First-principles data

Task: estimate the r²SCAN result for Ni2Rh5Ir2 (space group P-1).
Answer: spontaneous magnetization 0.27 T and spin polarization at E_F 4 %

Task: estimate the r²SCAN result for Y4PdSi3 (space group Pmm2).
Answer: Y 4d orbital occupancy per atom 2.1, barycentre of the filled part of the Y 4d band referenced to the Fermi energy -2.01 eV, Pd 4d orbital occupancy per atom 9.2, barycentre of the filled part of the Pd 4d band referenced to the Fermi energy -3.55 eV, Si 3p orbital occupancy per atom 3.0 and barycentre of the filled part of the Si 3p band referenced to the Fermi energy -2.77 eV

Task: estimate the r2SCAN shifted to the HSE06 gap result for copper chromium disulfide (space group P3m1).
Answer: ordinary refractive index at 589 nm 4.97 and n_c(589 nm) 4.47

Q: What does r²SCAN give for La2IrZn5 (space group Cmcm)?
A: The theoretical bandgap is 0.0 eV.

Q: What does r²SCAN give for HfIrPt (space group Cmcm)?
A: The imaginary dielectric function ε_2 (interband only) at 0.5 eV is 52, the imaginary dielectric function ε_2 (interband only) at 0.75 eV is 29, the imaginary dielectric function ε_2 (interband only) at 1 eV is 21, the imaginary dielectric function ε_2 (interband only) at 1.25 eV is 25, the imaginary dielectric function ε_2 (interband only) at 1.5 eV is 28 and the imaginary dielectric function ε_2 (interband only) at 2 eV is 26.

Task: estimate the r²SCAN result for Rb2Pt(OH)6 (space group R-3).
Answer: avg. Bader charge (Rb) 0.87 e, avg. Bader charge (Pt) 1.64 e, avg. Bader charge (O) -1.14 e and avg. Bader charge (H) 0.57 e

Task: estimate the r²SCAN result for Sc8RuCu2 (space group C2/m).
Answer: Drude plasma frequency 1.24 eV, v_F,rms 1.77 ×10⁵ m/s, product of electrical resistivity ρ and carrier mean free path λ 62.9 ×10⁻¹⁶ Ω m², ω_p,min 1.03 eV, ω_p,max 1.38 eV and ρλ product along the best axis 47.9 ×10⁻¹⁶ Ω m²

Q: What does r²SCAN give for pyrochlore lutetium stannate?
A: The C11 is 354 GPa, the C12 is 112 GPa and the C44 is 95.4 GPa.